Computed values

* half-Heusler MgNaP: HSEsol calculated energy gap 2.35 eV